DFT results

When the neutral copper self-interstitial (Cu_i) in RbCu2Br3 (space group Cmcm) (24-atom cell, from the pure elements) is calculated with LDA (remark: doubtful: it includes the strain energy of another functional's geometry), the defect formation energy is 2.10 eV. When a neutral missing sulfur atom (v_S) (8-fold site) in Cu4TlS3 (space group P4/mmm) (32-atom cell, from the pure elements) is calculated with PET-OMat-S (machine-learned potential), the defect formation energy is 1.51 eV. We ran PBEsol on a neutral missing sulfur atom (v_S) (site 1 of 2) in Ge7S2SeTe4 (space group Cm) (42-atom cell, from the pure elements) and found that its defect formation energy is 2.24 eV. When a neutral gallium-on-magnesium antisite (Ga_Mg) in MgGaSnN3 (space group Cc) (36-atom cell, from the pure elements) is calculated with optB88-vdW (remark: doubtful: it includes the strain energy of another functional's geometry), the defect formation energy is 1.97 eV. When a neutral missing potassium atom (v_K) in K2PtTe2 (space group C2/m) (35-atom cell, from the pure elements) is calculated with SevenNet-0 (machine-learned potential), the defect formation energy is 1.55 eV. We ran HSE06 on a neutral Ti vacancy in TiAlN (space group I-4m2) (30-atom cell, from the pure elements) (remark: doubtful: it includes the strain energy of another functional's geometry) and found that its defect formation energy is 1.97 eV. When a neutral iron-on-cobalt antisite (Fe_Co) (next to 6 Co, 6 Fe and 2 Ga) in Fe5Co6Ga (space group Immm) (24-atom cell, from the pure elements) is calculated with PBEsol, the defect formation energy is 0.03 eV. When a neutral missing nitrogen atom (v_N) (site 4 of 5) in In4AlN5 (space group Cm) (30-atom cell, from the pure elements) is calculated with PBEsol+D3 (remark: doubtful: it includes the strain energy of another functional's geometry), the defect formation energy is 1.91 eV. We ran r2SCAN+SOC on a neutral niobium-on-tantalum antisite (Nb_Ta) (next to 8 Ta) in Ta6NbMo (space group Cmmm) (32-atom cell, from the pure elements) (remark: doubtful: it includes the strain energy of another functional's geometry) and found that its defect formation energy is -0.03 eV. When a neutral tantalum-on-aluminum antisite (Ta_Al) in TaAl (space group P63/mmc) (36-atom cell, Ta-rich) is calculated with PBEsol, the defect formation energy is 0.45 eV. We ran SevenNet-0 (machine-learned potential) on a neutral missing indium atom (v_In) in Y3InO (space group P63/mmc) (30-atom cell, from the pure elements) and found that its defect formation energy is 2.38 eV. When neutral hydrogen in an interstitial position (H_i) in GeSi11 (space group R3) (48-atom cell, Si-rich) is calculated with mBEEF (remark: doubtful: it includes the strain energy of another functional's geometry), the defect formation energy is 1.79 eV. We ran HSE06 on a neutral missing selenium atom (v_Se) (next to 2 Hg and 2 Zn) in HgZn5Se3Te3 (space group Cm) (36-atom cell, from the pure elements) (remark: doubtful: it includes the strain energy of another functional's geometry) and found that its defect formation energy is 2.00 eV. We ran HSE06 on a neutral Sc vacancy (site 3 of 3) in Sc5AsTe5 (space group C2/m) (33-atom cell, from the pure elements) (remark: doubtful: it includes the strain energy of another functional's geometry) and found that its defect formation energy is 1.55 eV. We ran HSE06 on a neutral missing copper atom (v_Cu) in Sc5Cu2 (space group C2/c) (28-atom cell, Sc-rich) (remark: doubtful: it includes the strain energy of another functional's geometry) and found that its defect formation energy is 0.85 eV. When neutral hydrogen in an interstitial position (H_i) in Zr4GeSi (space group P4/mcc) (24-atom cell, from the pure elements) is calculated with HSE06 (remark: doubtful: it includes the strain energy of another functional's geometry), the defect formation energy is -1.07 eV.